First-principles data

Formula; Symmetry; Functional; States at the Fermi level per eV per atom of its element (Y 4d); States at the Fermi level per eV per atom of its element (Sc 3d); States at the Fermi level per eV per atom of its element (Ag 4d)
tetragonal Ag₄Sc₃Y; P4/mmm; r2SCAN; 0.80; 0.92; 0.061